Simulation summary

ReZn (space group Pm-3m) by GGA-PBEsol -> bulk modulus B0 247 GPa
Sc2CaTiO6 (space group R3) by GGA-PBE -> E_form -3.30 eV per atom
Al4SbP3 (space group P-43m), +2% uniaxial strain along [001] by GW (G₀W₀@PBE) -> calculated band gap 1.12 eV
Mn2Ca3O8 (space group R-3m) by PET-OMat-S (machine-learned potential) (remark: without LO-TO splitting) -> highest-frequency Γ mode without LO–TO splitting 871 cm⁻¹